DFT results

NO adsorbed on fluorinated bixbyite Y2O3(111) with 3.1 bridging F per nm², coverage 0.52 per nm², intact by HSE06-D3//r²SCAN+rVV10 (remark: not checked against measurements) => binding energy to the surface (negative if bound) -0.33 eV
VSi2 (space group P6222), one C atom captured by the V monovacancy by r²SCAN+rVV10 on rescaled r²SCAN geometries (remark: not checked against measurements) => log10 of the vacancy concentration per host atom required to trap 50% of the C at 100 °C -13.1, log10 of the vacancy concentration per host atom required to trap 50% of the C at 400 °C -7.7, log10 of the vacancy concentration per host atom required to trap 50% of the C at 800 °C -5.2
amorphous Ga-Zn oxide (Ga:Zn = 1:2), O atom (bonded to 4 Zn; 3.55 Å from the defect) at interstitial H (charge -1; as a hydroxyl; nearest metals Zn at 2.4 Å, Ga at 2.6 Å, Zn at 2.6 Å, Ga at 2.6 Å and Zn at 3.0 Å) by r2SCAN (remark: not checked against measurements; a learned potential made the glass; metals trap two of the electrons, and in HSE06 such forms are almost never as stable as charge +1; without the cell's charged background, about 0.2 eV higher per unit of positive charge; with the core hole its sign may differ) => initial-state O 1s core-level binding energy shift relative to the O average in the defect-free film -0.33 eV, O 1s binding energy shift in the initial-state approximation, relative to the same atom without the defect -0.26 eV
gas-phase reaction TaF5(AsH3) → TaF5 + AsH3 by ωB97M-V//PBE0-D3(BJ) (remark: not checked against measurements) => reaction Gibbs free energy at 298 K and 1 bar 1 kJ mol⁻¹, reaction Gibbs free energy at 500 K and 1 bar -28 kJ mol⁻¹, reaction Gibbs free energy at 700 K and 1 bar -57 kJ mol⁻¹
amorphous phase of In-Ga-Zn-O with 1:2:1 cation stoichiometry, O atom (bonded to 2 Ga and 1 Zn; to 2 Ga and 2 Zn without the defect; 2.82 Å from the defect) at an O vacancy holding one H (charge -1; as H on metal; the missing O was bonded to 1 In, 1 Ga and 1 Zn; nearest metals Ga at 1.6 Å, Zn at 1.7 Å, In at 2.5 Å, Zn at 3.2 Å and Ga at 3.2 Å) by LAK on r²SCAN geometries (remark: such values missed their lab check; a learned potential made the glass; metals trap two of the electrons, and in HSE06 such forms are almost never as stable as charge +1) => C_Q (e²qQ/h) of ¹⁷O 4.23 MHz
amorphous phase of In-Ga-Zn-O with 3:2:1 cation stoichiometry, O atom (bonded to 4 In; 3.33 Å from the defect) at an O vacancy (charge 0; the missing O was bonded to 3 In; nearest metals In at 1.9 Å, In at 1.9 Å, In at 2.5 Å, In at 3.0 Å and Ga at 3.4 Å) by r2SCAN (remark: not checked against measurements; a learned potential made the glass; with the core hole its sign may differ) => initial-state O 1s core-level binding energy shift relative to the O average in the defect-free film -0.10 eV, O 1s binding energy shift in the initial-state approximation, relative to the same atom without the defect 0.11 eV
otherwise clean InN(10-10) surface, reaction Al(CH3)3(g) + NH2* → NH(Al(CH3)2)* + CH4(g) (exchange with a surface group; the two bonds swap partners) at a surface In atom, a neighbouring N bears H, 1.61 nm² cell by HSE06-D3(BJ)//r²SCAN+rVV10 (remark: not checked against measurements; the surface rearranged as it relaxed) => Ea from the adsorbed state 1.65 eV, ETS − E(separated reactants) -1.31 eV, reverse reaction barrier relative to the adsorbed product state 1.67 eV
Al2Sc (space group Fd-3m), suspended (100)-oriented film, 0.5 nm in thickness,, 5 atomic layers, both faces Al-terminated, 300 K, current along the less conductive in-plane <110> axis by PBEsol on rescaled r²SCAN geometries (remark: not checked against measurements) => ballistic-limit G/W (chemical potential shift Δμ = -0.2 eV) 4.10 G₀/nm, ballistic-limit G/W (chemical potential shift Δμ = -0.1 eV) 3.72 G₀/nm, ballistic-limit G/W (chemical potential shift Δμ = +0.1 eV) 2.07 G₀/nm, ballistic-limit G/W (chemical potential shift Δμ = +0.2 eV) 2.18 G₀/nm